An F atom (bonded to C; one of 3 alike) of intact adsorbed CF4 on clean monoclinic HfO2(-111) surface (0.76 nm⁻² coverage) was studied in HSE06 ΔSCF on r2SCAN+rVV10 geometries (remark: not checked against measurements), where its core-level F 1s binding-energy shift (relative to F bonded to C in gaseous CF4) equals -0.18 eV. Fluorine at an interstitial site in Si (charge -1, atom: F with 10 Si at 2.31 to 2.77 Å, part of the defect) was studied in PBEsol ΔSCF on r2SCAN geometries (remark: such values missed their lab check, which had only other elements; one k-point can split like atoms by about 0.3 eV), where its core-level F 1s binding-energy shift (relative to interstitial F at charge +1) equals -5.08 eV. An F atom (bonded to Si of the surface) of reacted XeF2 (split into Xe (with no bond to the surface), CH3F (with CH3 from the slab, with no bond to the surface) and F (on Si)) on am-SiO2 with a surface concentration of 4.1 Si-CH3 moieties per nm² (0.69 nm⁻² coverage) was studied in r2SCAN ΔSCF on r2SCAN+rVV10 geometries (remark: not checked against measurements; one small patch, and a learned potential made the glass; other products may be lower), where its core-level F 1s binding-energy shift (relative to F bonded to Xe in gaseous XeF2) equals 0.26 eV, its initial-state part of the F 1s shift (relative to F bonded to Xe in gaseous XeF2) equals -0.16 eV and its final-state (screening) part of the F 1s shift (relative to F bonded to Xe in gaseous XeF2) equals 0.42 eV. An F atom (bonded to Al of the surface; 2.3 Å above the adsorbate-free surface's top heavy atom) of reacted WF6 (split into F4W (on Al and O) and 2 × F (on Al)) on bare (0001) surface of α-Al2O3 (0.73 nm⁻² coverage) was studied in r2SCAN ΔSCF on r2SCAN+rVV10 geometries (remark: not checked against measurements; other products may be lower), where its core-level F 1s binding-energy shift (relative to F bonded to W in gaseous WF6) equals -4.02 eV, its initial-state part of the F 1s shift (relative to F bonded to W in gaseous WF6) equals -4.07 eV and its final-state (screening) part of the F 1s shift (relative to F bonded to W in gaseous WF6) equals 0.05 eV.